Calculated properties

Q: What does r2SCAN meta-GGA give for GaRuCoNb [F$\bar{4}$3m, no. 216]?
A: The G is 81.0 GPa, the Young's modulus of elasticity is 216 GPa, the Poisson's ratio is 0.33, the ρ is 9.56 g/cm³, the bulk modulus under hydrostatic loading is 216 GPa and the universal elastic anisotropy (A$_U$) is 0.86.

Task: estimate the r2SCAN+rVV10 result for BaSb$_2$As [C2/m, no. 12].
Answer: volume-normalised absorption cross-section of a small spherical particle in water over 400–700 nm 10 μm²/μm³ and volume-normalised absorption cross-section of a small spherical particle in water over 700–1350 nm 2.8 μm²/μm³

Q: What does r2SCAN meta-GGA give for Pt$_3$Hf$_3$As$_4$ [I$\bar{4}$3d, no. 220]?
A: The average electron effective mass is 0.57 m0.

Q: What does r2SCAN meta-GGA give for Ru$_2$TiSc [P4/mmm, no. 123] (remark: metallic, and in good metals electrons carry most of the heat)?
A: The B/G ratio is 2.17, the P-wave velocity V$_P$ is 6.15 km s⁻¹, the v$_t$ is 3.29 km s⁻¹, the average speed of sound is 3.67 km s⁻¹, the Debye temperature T$_D$ is 440 K and the minimum lattice contribution to the thermal conductivity is 1.1 W m⁻¹ K⁻¹.